First-principles data

optB88-vdW//rev-vdW-DF2 predicts that scission of surface-bound CH$_2$C into surface-bound CH$_2$ and a carbon adatom on the Si termination of CoSi$_2$(111) (remark: not checked against measurements; the surface itself rearranges) has a reaction energy (each species adsorbed separately) of 0.86 eV.
rev-vdW-DF2 predicts that the reaction NH3* + Cl* → NH2* + HCl* on Si-terminated IrSi(011) (axes b < a < c) (remark: not checked against measurements) has a reaction energy (each species adsorbed separately) of 1.37 eV.